In5B3As5Sb3 [R3m] | PET-OMAD-S (machine-learned potential) (remark: without LO-TO splitting) | highest-frequency Γ mode without LO–TO splitting 596 cm^-1